DFT results

Task: estimate the DFT (PBEsol) result for NiTi4P [P4/mcc] (-0.75% isotropic strain within the (100) plane) (remark: doubtful).
Answer: strain normal to the (100) plane 0.893 %

Task: estimate the PBE+D3(BJ) result for MgH4ZnO4 [P2/m] (-2.4% biaxial strain in the (100) plane).
Answer: strain normal to the (100) plane 1.252 %

Q: What does DFT (PBEsol) give for AlScN2 [Pna2_1] (-2.25% isotropic strain within the (100) plane)?
A: The strain normal to the (100) plane is 2.736 %.

Q: What does DFT (PBE) give for Cu3Au7 [C2] (+1.5% isotropic strain within the (100) plane)?
A: The strain normal to the (100) plane is -2.236 %.

Q: What does DFT (PBE) give for SrCu2B2O6 [I4/mcm] (+2% biaxial strain in the (100) plane) (remark: not the ground state; doubtful)?
A: The strain normal to the (100) plane is -1.012 %.

Q: What does DFT (PBE) give for CuCo2Ru [Cm] (-1.5% isotropic strain within the (100) plane) (remark: doubtful)?
A: The strain normal to the (100) plane is 0.925 %.

Q: What does DFT (PBEsol) give for AlCuNi [I4mm] (+2% isotropic strain within the (100) plane) (remark: doubtful)?
A: The strain normal to the (100) plane is -3.300 %.

Task: estimate the DFT (PBE) result for CZTS [I-42m] (+0.8% isotropic strain within the (100) plane) (remark: doubtful).
Answer: strain normal to the (100) plane -1.137 %

Task: estimate the rev-vdW-DF2 result for tungsten difluoride dioxide [Pmc2_1] (+2% isotropic strain within the (100) plane).
Answer: strain normal to the (100) plane -0.621 %

Task: estimate the DFT (PBE) result for L10 CuNi [P4/mmm] (+1.5% isotropic strain within the (100) plane) (remark: doubtful).
Answer: strain normal to the (100) plane -1.170 %

Task: estimate the rev-vdW-DF2 result for Sr2Sn2As3Cl3 [Cm] (-2.25% biaxial strain in the (100) plane) (remark: doubtful).
Answer: strain normal to the (100) plane 2.122 %

Q: What does DFT (PBEsol) give for PbCuBaO4 [I4mm] (+2.25% isotropic strain within the (100) plane) (remark: doubtful)?
A: The strain normal to the (100) plane is -1.497 %.